r2SCAN+rVV10 run on (11-24) YRh2Si surface (P6_3/mmc) finished: WF = 4.03 eV
r2SCAN run on WTe3O12 (P-1) finished: energy of the self-trapped hole level above the valence band maximum = 1.68 eV, EST (hole) = 0.56 eV
the study of a defect (r2SCAN+rVV10, against HSE06's band edges) run on tetraarsenic triselenide (As4Se3) (Pnma), interstitial Li atom finished: ΔEf of the defect at midgap under optimal growth conditions for its formation = 1.03 eV, interstitial formation energy at mid-gap (elemental reference) = -1.07 eV
r2SCAN run on CuAlTe2 (I-42d) finished: K0 = 56 GPa
r2SCAN+U run on MoO(PO4) (Cc), (1 1 -1)-oriented surface finished: surface formation energy = 1.17 J/m^2
G0W0 with the Bethe-Salpeter equation (from r2SCAN) run on Y3AlO6 (Cmc2_1) (remark: estimated for the indirect exciton, with the direct one at 6.21 eV) finished: calculated optical band gap (G0W0-BSE) = 6.07 eV
r2SCAN run on ZrTa2C2 (R-3m) finished: ρ_calc = 11.75 g/cm^3, energy above the convex hull of competing phases = -9 meV/atom, cohesive energy (E_coh) = 8.16 eV atom⁻¹, total DOS at the Fermi energy = 0.19 per eV per atom
r2SCAN+rVV10 run on Cd5TeS4 (I-4) finished: formation energy from the elements = -0.72 eV atom⁻¹
r2SCAN run on Pt7Cd (Fm-3m) finished: K0 = 243 GPa
r2SCAN run on MnFe7 (I4/mmm), interstitial O atom (remark: with a doubt in its output) finished: E_bind (single O interstitial) = 1.97 eV
r2SCAN+U run on Sr3CdV12O32 (C2/m) (remark: the magnetic order is undecided) finished: magnetization M = 0.08 μ_B/atom
r2SCAN run on UZr4N5 (I4/m) (remark: the magnetic order is undecided) finished: magnetization M = 0.00 μ_B/atom